DFT (PBEsol) gives rhombohedral ordered Ga2Si0.5Ge1.5O7 (R-3m) a Debye characteristic temperature from elastic data of 451.4 K.

SevenNet-0 (machine-learned potential) predicts that tetragonal Ba2SrMgO (P4/mmm) has a Debye characteristic temperature from elastic data of 190.9 K.

DFT (PBEsol) gives orthorhombic SrAg2GaGe (Imm2) a Debye characteristic temperature from elastic data of 222.3 K.

DFT (PBEsol) predicts that tetragonal Y5LiS8 (I-4) has a Debye characteristic temperature from elastic data of 396.2 K.

PET-MAD-S 1.6 (machine-learned potential) predicts that monoclinic LuNbSe4 (P2/c) has a Debye characteristic temperature from elastic data of 234.3 K.

SG4 predicts that tetragonal CdHfN2 (I41/amd) has a Debye characteristic temperature from elastic data of 425.9 K.

hybrid DFT (HSE06) predicts that tetragonal ordered PdAl0.5Ga0.5 (P4/mmm) has a Debye characteristic temperature from elastic data of 311.8 K.

DFT (PBEsol) predicts that rhombohedral Y3Sc2Ga2N7 (R-3m) has a Debye characteristic temperature from elastic data of 547.3 K.

DFT-LDA predicts that tetragonal NbPd (P4/mmm) has a Debye characteristic temperature from elastic data of 385.1 K.

DFT (PBEsol) predicts that triclinic Sr2In2Si2PN5 (P1) has a Debye characteristic temperature from elastic data of 420.7 K.

B3LYP gives NaLa2CsTe4 (P2/m) a Debye characteristic temperature from elastic data of 154.0 K.

DFT (PBEsol) predicts that orthorhombic Sc3Sb2Se (Immm) has a Debye characteristic temperature from elastic data of 329.0 K.

DFT (PBEsol) gives tetragonal BeZnSnSiP4 (I-4) a Debye characteristic temperature from elastic data of 457.0 K.

DFT (PBEsol) predicts that NiAgTe (F-43m) has a Debye characteristic temperature from elastic data of 197.4 K.

SevenNet-0 (machine-learned potential) predicts that orthorhombic MoPtNi2 (Pmm2) has a Debye characteristic temperature from elastic data of 299.7 K.

PET-MAD-S 1.6 (machine-learned potential) predicts that Sn3S2I2 (C2/m) has a Debye characteristic temperature from elastic data of 154.3 K.

PET-OMAD-S (machine-learned potential) predicts that monoclinic ordered Ga0.25Al0.75Sb0.75As0.25 (Pm) has a Debye characteristic temperature from elastic data of 282.1 K.

DFT (PBEsol) gives tetragonal Cu4ZrS4 (I-42m) a Debye characteristic temperature from elastic data of 352.1 K.

DFT (PBEsol) predicts that TiSn3S8 (R-3m) has a Debye characteristic temperature from elastic data of 292.2 K.

DFT (PBEsol) gives rhombohedral LaPd2Si (R-3m) a Debye characteristic temperature from elastic data of 232.4 K.

MACE-MPA-0 (machine-learned potential) gives orthorhombic Pt4AgTi4Cu (Pmm2) a Debye characteristic temperature from elastic data of 286.7 K.

DFT (PBEsol) predicts that tetragonal InP (P42/mnm) has a Debye characteristic temperature from elastic data of 242.1 K. Experiment gives InP (F-43m) a Debye temperature of 425 K.

PET-OMAD-S (machine-learned potential) predicts that GaB2As2Sb (Imm2) has a Debye characteristic temperature from elastic data of 395.8 K.

DFT (PBEsol) predicts that Ru2PtPd (P4/mmm) has a Debye characteristic temperature from elastic data of 428.6 K.

HSEsol gives Mg3Rh2Cu (Cmmm) a Debye characteristic temperature from elastic data of 415.4 K.

PET-OMat-S (machine-learned potential) gives ReSn4 (I4/mmm) a Debye characteristic temperature from elastic data of 202.1 K.

PBEsol+D3 gives tetragonal Ba2Sr2Bi2O (I4/mmm) a Debye characteristic temperature from elastic data of 190.8 K.

DFT (PBEsol) predicts that rhombohedral CdIn2SnO6 (R3) has a Debye characteristic temperature from elastic data of 395.3 K.

DFT (PBEsol) gives tetragonal Nb2VRh (P4/mmm) a Debye characteristic temperature from elastic data of 316.3 K.

hybrid DFT (HSE06) gives orthorhombic ordered Ba0.5Ca0.5Ag2Si2 (Cmmm) a Debye characteristic temperature from elastic data of 327.6 K.

DFT-LDA predicts that rhombohedral CsInS2 (R-3m) has a Debye characteristic temperature from elastic data of 248.7 K.

DFT (PBEsol) predicts that Mg4Zn4S5Se3 (R3m) has a Debye characteristic temperature from elastic data of 294.4 K.